Computed values

Compound, Case, Method, Remark, Result
InGaZnO₄ with an amorphous structure, "Zn atom (bonded to 4 O; 2.58 Å from the defect) at interstitial H (charge +1; as a hydroxyl; nearest metals Ga at 2.3 Å, Ga at 2.4 Å, Zn at 2.6 Å, Zn at 2.6 Å and Ga at 2.9 Å)", r2SCAN, "such values missed their lab check; a learned potential made the glass; the sign means little, as η is near 1", ⁶⁷Zn quadrupolar coupling constant C_Q 18.9 MHz; η (EFG) 0.91
"In-Ga-Zn oxide (amorphous, 3:1:2 metal atomic ratio)", "Zn atom (bonded to 4 O; 3.66 Å from the defect) at an O vacancy (charge 0; the missing O was bonded to 3 In and 1 Zn; nearest metals Zn at 1.6 Å, In at 1.9 Å, In at 2.5 Å, In at 2.9 Å and In at 3.1 Å)", LAK on r2SCAN geometries, such values missed their lab check; a learned potential made the glass; it may ionize in a larger cell, ⁶⁷Zn quadrupolar coupling constant C_Q 31.4 MHz